Calculated properties

DFT (r2SCAN) gives an O atom (bonded to 1 In, 1 Ga and 1 Zn; 3.54 Å from the defect) at an O vacancy (charge 0; the missing O was bonded to 2 In and 1 Ga; nearest metals In at 1.9 Å, In at 1.9 Å, Ga at 3.0 Å, In at 3.1 Å and Ga at 3.5 Å) in amorphous InGaZnO4 (remark: such values missed their lab check; a learned potential made the glass) a quadrupole coupling C_Q of ¹⁷O of 5.13 MHz and a field-gradient asymmetry η of 0.57.
r2SCAN+rVV10 gives the band of the bend of OH bonded to Si (mixed with the Si-O stretch of OH bonded to Si; the lower in wavenumber of 2 such; 2 modes per cell) at the reacting site before the step O-H* + O-HfCl3* → (O)2HfCl2* + HCl (earlier: HfCl4 binds at O-H and loses Cl as HCl) on amorphous SiO2 with 4.1 OH/nm² (1.5 nm² cell) (remark: such values missed their lab check in r2SCAN+rVV10; one small patch, and a learned potential made the glass) a harmonic wavenumber (intensity-weighted mean) of 872 cm-1.